Computed values

monoclinic Rb3Ce2ScS6 (C2/m, no. 12) / r2SCAN+rVV10 shifted to the HSE06 gap / direct absorption edge (α = 1 μm⁻¹) 2.88 eV / calculated energy difference ΔE (absorption onset minus band gap) 0.07 eV / direct absorption edge (α = 10 μm⁻¹) 5.30 eV / optical absorption coefficient for vertical transitions at a wavelength of 589 nm 0.00 per μm / maximum theoretical PV efficiency for a 0.5-micrometer-thick absorber (direct absorption only) 5.0 %
Sr3ZrV2O9 (C2) / r2SCAN+U shifted to the HSE06 gap / long-wavelength limit of the optical refractive index n∞ 2.21 / electronic part of the relative permittivity (εel) 4.91 / refractive index at 589 nm 2.35 / double refraction at long wavelengths 0.067 / birefringence at 589 nm 0.095 / direct absorption edge (α = 1 μm⁻¹) 2.93 eV